Simulation summary

Q: What does r2SCAN give for Zn substituted at the W position in non-crystalline Ni55W45 (site-averaged) (remark: this method missed its lab check; a learned potential made the glass; only 1 site gave a value; sites were chosen for an easy hop of the host's atom)?
A: The vacancy-hop activation energy relative to W self-diffusion (migration barrier difference minus binding energy) is -0.87 eV.

Task: estimate the PBEsol on r²SCAN geometries result for Li substituted at the W position in non-crystalline W50Si20N30 (site-averaged) (remark: not checked against measurements; a learned potential made the glass; only 1 site gave a value; sites were chosen for an easy hop of the host's atom).
Answer: vacancy-hop activation energy relative to W self-diffusion (migration barrier difference minus binding energy) -1.17 eV

Task: estimate the PBEsol on r²SCAN geometries result for Re on W's site in amorphous W36Si14N50 (mean over sites) (remark: not checked against measurements; a learned potential made the glass; some hops don't start from their lowest state; the electronic state varies in some hops; sites were chosen for an easy hop of the host's atom).
Answer: vacancy-hop activation energy relative to W self-diffusion (migration barrier difference minus binding energy) 0.41 eV